Crystal & Space group & Method & Calculated band gap [eV] \\
\hline
Bi2S2BrI & Pmm2, #25 & r2SCAN+D4+SOC & 0.91 \\